monoclinic aluminium vanadate (AlVO4) in C2/m | r2SCANh | magnetic moment 0.00 μB per atom
hexagonal SrAg4Au in P-6m2, (11-20) slab | PBEsol | work function 3.89 eV
Ga2AlO4 in R3m | HSE06 | calculated least direct gap 3.11 eV
monoclinic Zn5Se3Cl4 in C2/m | G0W0 with spin-orbit coupling | calculated band gap 3.94 eV
Ta7Nb11Te24 in P2/m | rev-vdW-DF2 | formation energy -0.33 eV per atom
rhombohedral CaMgMn2O4 in R-3m | r2SCAN | lowest optical vibration at Γ 102 cm⁻¹
monoclinic NaCoGe2O6 in C2/m | r2SCAN | volume 11.8 Å³ per atom
Lu3Ga5O12 in Ia-3d | r2SCAN+rVV10 | shear modulus 93 GPa | Young's modulus 240 GPa